{"compound": "F-terminated amorphous HfO2 (6.7 F nm⁻²)", "system": "F atom (bonded to C; one of 2 alike) of intact adsorbed CHF3, areal coverage of 0.84 per square nanometer", "method": "HSE06 ΔSCF on r2SCAN+rVV10 geometries", "remark": "its lab check passed, but had no case like this; one small patch, and a learned potential made the glass; the surface is metastable, as it has a lower form", "BE(F 1s) relative to E_vac of the surface prior to adsorption (single-line experimental calibration) [eV]": 694.52}
{"compound": "A-type La2O3", "system": "pair made of nitrogen incorporated on the oxygen sublattice and nitrogen incorporated on the oxygen sublattice, charge +1, spin 1/2, on the O site with 6 La at a mean 2.73 Å and the O site with 4 La at a mean 2.39 Å, about Cs symmetry, nucleus: La with 6 O at 2.35 to 2.78 Å and 1 N at 2.65 Å, 2.65 Å from the atom with the most spin", "method": "DD-PBE0 on HSE06 geometries", "remark": "this charge is never the stable one", "Voronoi spin population of the atom [electrons]": 0.020}
{"compound": "reaction Co(acac)2* → Co(CH3C(O)CC(CH3)O)(acac)* + H* on Co/Si-terminated CoSi2(110)", "system": "acac: acetylacetonate", "method": "r2SCAN+rVV10//rev-vdW-DF2", "remark": "this method puts whole depositions too far uphill; may be bound too weakly, as this method favours another spin", "ΔrE for separately adsorbed species [eV]": 0.66}
{"compound": "Si", "space_group": "Fd-3m", "system": "Ge_Si at a 60-degree perfect dislocation, Burgers vector 1/2⟨110⟩, line along ⟨110⟩, glide plane (111), core structure: glide set, with a 5/7 ring and its core atoms paired along the line, one defect per 15.4 Å of line", "method": "dielectric-dependent r2SCAN hybrid on r2SCAN geometries", "remark": "the same calculation in r2SCAN missed its lab check", "defect–dislocation interaction energy at defect charge q = 0, with attraction counted as positive [eV]": 0.16}
{"compound": "TiTaN2", "space_group": "I41/amd", "system": "Sn migration by the vacancy mechanism, an ordered alloy, on N's site, paired with a vacancy of N", "method": "DFT (r2SCAN)", "remark": "this method missed its lab check; diffusion in real samples may be far faster", "diffusion activation energy at the equilibrium vacancy concentration, N2 reference [eV]": 3.76}
{"compound": "amorphous In-Zn oxide (In:Zn = 2:1)", "system": "In atom (bonded to 5 O; 3.55 Å from the defect) at interstitial H (charge +1; as a hydroxyl; nearest metals Zn at 2.4 Å, In at 2.8 Å, In at 2.8 Å, In at 2.9 Å and In at 3.2 Å)", "method": "DFT (r2SCAN)", "remark": "such values missed their lab check, which had only other elements; a learned potential made the glass", "indium-115 quadrupolar coupling C_Q [MHz]": 112, "asymmetry parameter η of the electric field gradient tensor": 0.39}
{"compound": "AlAs (F-43m) with Si on 3.12% of the As sites (6.8×10²⁰ cm⁻³)", "system": "periodic array of neutral dopants, at the undoped r2SCAN lattice, no spin-orbit coupling", "method": "LAK on r2SCAN geometries", "remark": "not checked against measurements", "energy shift on doping of the lowest component of the split conduction band minimum [eV]": 0.026, "spectral weight (split conduction band edge, lowest level) [%]": 67, "shift with doping of the next-to-lowest level of the split conduction band minimum (CBM) [eV]": 0.066, "unfolding weight of the second CBM sublevel in order of increasing energy [%]": 33}
{"compound": "near-interface C dangling bond with three Si neighbours in SiO2 on the polar 4H-SiC surfaces", "system": "0.8 Å into the 4H-SiC from interface 2, the C face, (000-1), of 4H-SiC against SiO2, total charge 0, reaction: C-H + HCl → C-Cl + H2", "method": "hybrid DFT (HSE06)", "remark": "one path at one site in one model; not checked against measurements", "relative energy of the transition structure (zero: neutral passivated defect alone + gaseous HCl) [eV]": 6.74, "ΔE_rxn (separated reactants → separated products) [eV]": 2.22}
{"compound": "O vacancy with added H near the interface of amorphous HfO2 on monolayer MoS2", "system": "1.1 angstroms inside the HfO2 (amorphous) from interface 1", "method": "r2SCAN+rVV10", "remark": "one site in one model; shallow levels aren't counted; the passivant doesn't stay bonded at the defect; includes a wider rearrangement of the stack", "q (stable for all EF in the 1L-MoS2 gap) [e]": 3}
{"compound": "Re at the Mo(110)/Ti(0001) coincidence interface", "system": "one solute per 1.05 nm² of interface, lattice-matched at 15:14 surface cells with a 0.4° twist, mismatch strain of 1.4% and -0.6% taken up by Ti", "method": "DFT-PBEsol", "remark": "the same calculation in r2SCAN missed its lab check; an idealized interface, with no sites tried inside the Ti; the partner has distorted; a lower, rearranged form isn't counted; may depend strongly on the coverage", "change in ideal work of separation per segregant atom, Rice-Wang thermodynamic model, segregant on the Ti fracture surface (negative if embrittling) [eV]": 2.03}
{"compound": "amorphous In-Ga-Zn oxide (In:Ga:Zn = 1:3:6)", "system": "O atom (bonded to 1 Ga and 3 Zn; 3.70 Å from the defect) at interstitial H (charge +1; as a hydroxyl; nearest metals Zn at 2.4 Å, Zn at 2.4 Å, Zn at 2.5 Å, In at 2.8 Å and Ga at 2.8 Å)", "method": "LAK on r2SCAN geometries", "remark": "such values missed their lab check; a learned potential made the glass; includes a lasting rearrangement of the glass", "NQCC C_Q for ¹⁷O [MHz]": 2.56}
{"compound": "reaction NiCp(NO)* → Ni(NO)* + (Cp)* on Ni-terminated δ-Ni2Si(100) (axes b < a < c) precovered with 13.4 Si per nm²", "system": "surface cell area 1.05 nm²", "method": "harmonic transition-state theory on optB88-vdW//rev-vdW-DF2", "remark": "the same calculation in rev-vdW-DF2 missed its lab check on clean surfaces' barriers; the barrier may be too high, as the path starts above the reactants' lowest state; the surface itself rearranges; DFT didn't follow the whole path; may be too fast, as any rise to the separated fragments isn't counted", "log₁₀ of the surface reaction probability per collision from the gas phase at 300 °C": 0.0}
{"compound": "Br adsorbed on clean InP(110), coverage 4.1 nm⁻²", "system": "reaction 1/2 Br2(g) → Br(surface), 1.47 nm² surface cell", "method": "(RPA+rSE)@PBEsol//r2SCAN+rVV10", "remark": "r2SCAN+rVV10 missed its lab check on metals; a rebuilt layer, which a real surface needn't reach", "integral reaction energy at this coverage, averaged from zero coverage [eV]": -1.74}
{"compound": "4H-SiC", "space_group": "P63mc", "system": "vanadium (V, which isn't a vacancy) on Si's site next to a vacancy of C, 4H polytype, charge +2, spin 1/2, on the hexagonal site of C and the quasi-cubic site of Si, about Cs symmetry, nucleus: Si with 3 C at 1.84 to 1.86 Å, 2.94 Å from the atom with the most spin", "method": "hybrid DFT (HSE06)", "Voronoi spin population of the atom [electrons]": -0.010, "PAW-sphere s spin population of the atom [electrons]": -0.002, "net p-electron spin within the atom's projector augmented-wave sphere [electrons]": -0.006, "d contribution to the site's PAW-sphere spin magnetisation [electrons]": 0.001}
{"compound": "RuCp2 adsorbed on α-quartz SiO2(0001) with 9.7 F per nm²", "system": "coverage 0.70 per nm², intact", "method": "ωB97M-V//r2SCAN+rVV10", "remark": "not checked against measurements", "binding energy to the surface (negative if bound) [eV]": -0.39}
{"compound": "InAlP2", "space_group": "P-4m2", "system": "B on Al's site", "method": "DFT (r2SCAN)", "Q_Bader(B), q = 0 [e]": 0.56}